Computed values

| compound | symmetry | functional | result | measured |
|---|---|---|---|---|
| monoclinic NiAl2O4 | Cm, monoclinic | r2SCAN+U shifted to the HSE06 gap | direct absorption edge (α = 1 μm⁻¹) 4.26 eV; computed absorption onset energy minus bandgap 0.27 eV; direct absorption edge (α = 10 μm⁻¹) 5.90 eV; α_direct at λ = 589 nm 0.00 per μm; ideal solar cell efficiency for a 0.5 μm thick absorber with direct absorption only 0.0 % | - |
| BaSr4U3O14 | Cmce | r²SCAN | E above hull 0.0 meV/atom; atomisation energy per atom 6.39 eV per atom; volumetric mass density 6.63 g cm⁻³; ΔEf with SOC -3.455 eV per atom | - |
| AgZn2Al6 | C2/c | r²SCAN | mean Bader charge on silver atoms -1.30 e; mean Bader charge on zinc atoms -0.75 e; mean Bader charge on aluminum atoms 0.47 e | - |
| triclinic AgCu2PdCl6 | P-1, triclinic | r2SCAN+U+rVV10 | electron occupation of the 4d subshell per silver atom 9.8; DOS-weighted average of E − EF over occupied Ag 4d states -3.03 eV; electron occupation of the 3d subshell per copper atom 9.8; DOS-weighted average of E − EF over occupied Cu 3d states -1.87 eV; electron occupation of the 4d subshell per palladium atom 8.6; DOS-weighted average of E − EF over occupied Pd 4d states -3.31 eV | - |
| monoclinic C2H12O4S | P21/c, monoclinic | r2SCAN+rVV10 | electron occupation of the 2p subshell per carbon atom 3.4; VBM-referenced center of mass of the occupied C 2p partial DOS -4.82 eV; electron occupation of the 1s subshell per hydrogen atom 0.5; VBM-referenced center of mass of the occupied H 1s partial DOS -5.74 eV; electron occupation of the 2p subshell per oxygen atom 5.0; VBM-referenced center of mass of the occupied O 2p partial DOS -3.50 eV | - |
| tetragonal MgBeSi2As4 | I-4, tetragonal | r2SCAN shifted to the HSE06 gap | refractive index extrapolated to infinite wavelength 3.03; electronic part of the relative permittivity (εel) 9.17; refractive index at a wavelength of 589 nm 3.44; optical birefringence (λ → ∞) 0.042; birefringence at a wavelength of 589 nm 0.092; direct absorption edge (α = 1 μm⁻¹) 2.29 eV | - |
| RbGdP4O12 | P21/c | r²SCAN | single-crystal elastic constant C44 51.5 GPa; single-crystal elastic constant C55 34.1 GPa; single-crystal elastic constant C66 40.9 GPa; single-crystal elastic constant C15 -6.9 GPa; single-crystal elastic constant C25 -14.8 GPa; single-crystal elastic constant C35 -10.8 GPa | - |
| V2Mo | C2/m | r²SCAN | G 54.5 GPa; Young's modulus E 151 GPa; Poisson's ratio ν 0.38; volumetric mass density 7.84 g cm⁻³; bulk modulus 218 GPa; A^U 1.2 | - |
| TaBe3 | R-3m | r²SCAN | volume 10.4 Å^3/atom | - |
| monoclinic Rb2Zn(SeO4)2·6H2O | P21/c, monoclinic | r²SCAN | density of states effective mass for electrons 0.58 m_e; effective density of states at the conduction band edge at 300 K 1.1e+19 cm⁻³; CB1–CB2 separation 0.60 eV; effective mass of a hole (m*h) 7.5 m_e; hole DOS effective mass 6.3 m_e; valence band effective density of states Nv at 300 K 3.9e+20 cm⁻³ | - |
| orthorhombic Y4Al3Sn | Pmm2, orthorhombic | r²SCAN | shortest Al–Al distance 2.65 Å; Al–Sn nearest-neighbor distance 2.74 Å; Y–Al nearest-neighbor distance 3.13 Å; Y–Sn nearest-neighbor distance 3.14 Å | - |
| hexagonal Sr5V3O12Cl | P63/m, hexagonal | r²SCAN | valence-band separation Ev1 − Ev2 0.00 eV | - |
| MnP-type PdSi | Pnma, orthorhombic | r²SCAN | G 66.7 GPa; Young's modulus E 176 GPa; Poisson's ratio ν 0.32; volumetric mass density 7.56 g cm⁻³; bulk modulus 162 GPa; A^U 1.2 | density = 7.693 g/cm³ (MnP type, X-ray density) |
| tetragonal BiPuO4 | I41/amd, tetragonal | r2SCAN+U | absorptive part of the interband relative permittivity at 3 eV 2.9; absorptive part of the interband relative permittivity at 5 eV 5.0 | - |
| rhombohedral CaPt4Ga2Al | R-3m, rhombohedral | r²SCAN | electron occupation of the 3p subshell per aluminum atom 2.1; DOS-weighted average of E − EF over occupied Al 3p states -5.24 eV | - |
| tetragonal RaGa2Po4 | I422, tetragonal | r2SCAN+rVV10 shifted to the HSE06 gap | refractive index extrapolated to infinite wavelength 3.08; electronic part of the relative permittivity (εel) 9.47; refractive index at a wavelength of 589 nm 4.14; optical birefringence (λ → ∞) 0.359; birefringence at a wavelength of 589 nm 0.860; direct absorption edge (α = 1 μm⁻¹) 1.79 eV | - |